We ran r2SCAN on RuAsPo in P2_1/c and found that its distance between the nearest ruthenium and arsenic atoms is 2.42 Å and its distance between the nearest ruthenium and polonium atoms is 2.77 Å.
When C17H18O4S in P2_1 is calculated with r²SCAN+rVV10, the distance between the nearest hydrogen and oxygen atoms is 0.97 Å, the distance between the nearest carbon and hydrogen atoms is 1.08 Å, the smallest carbon–carbon separation d_min is 1.39 Å, the distance between the nearest carbon and oxygen atoms is 1.42 Å and the distance between the nearest oxygen and sulfur atoms is 1.44 Å.